Simulation summary

Pb2HgMgAs4 (I-4), -0.5% biaxial strain in the (001) plane; TPSSh; calculated band gap 0.00 eV
Hf2VIn (P4/mmm), +0.5% biaxial strain in the (001) plane; r2SCAN meta-GGA; lattice constant a 3.405 Å; lattice constant c 6.793 Å; density 11.02 g/cm³; mean distance to the nearest neighbour 2.896 Å; shortest distance from Hf to its first shell of neighbours 2.841 Å; longest distance from Hf to its first shell of neighbours 3.405 Å
K2RbFrCl4 (P2/m); rSCAN; calculated band gap 5.24 eV
FeCrV2 (Fm-3m), +3% shear strain between [110] and [001]; BEEF-vdW; density of states within about 0.2 eV of the Fermi level 0.520 states/eV per atom; mean Fermi velocity 2.587 10⁵ m/s; energy relative to the unstrained cell 2.657 meV/atom; shear stress 2.396 GPa
C10H8N2S2 (P2_1/c), at 2 GPa; HISS; calculated smallest direct gap 4.070 eV; hole mass (harmonic mean over directions) 1.027 m_e
GaIn2P2As (Immm), at 10 GPa; HSE06 hybrid DFT; density of states within about 0.2 eV of the Fermi level 0.389 states/eV per atom
SiF4 (I-43m); r²SCAN+D3(BJ); bulk modulus 10 GPa
La2Pt4InCd3 (P-4m2); DFT (PBEsol); energy of formation -0.55 eV/atom